At the r²SCAN with a full core hole level, an O atom (neighbours Ga at 1.85 Å (which has 4 O), Ga at 1.86 Å (4 O), Zn at 2.01 Å (4 O)) in a-InGaZnO (In:Ga:Zn = 2:3:1) (quenched sample no. 5, free of defects, convolved with a 1 eV broadening function, energies calibrated on the observed peak of ZnO) (remark: such values missed their lab check; a learned potential made the glass) shows an oxygen K-edge XAS onset (0.25 Mb cross-section threshold) of 532.45 eV, an intensity-weighted mean energy of the O K-edge absorption (528–548 eV) of 538.66 eV, an O K-edge XAS peak position (1st of 2 peaks) of 534.9 eV and an O K-edge absorption peak energy (2nd of 2 peaks) of 537.4 eV.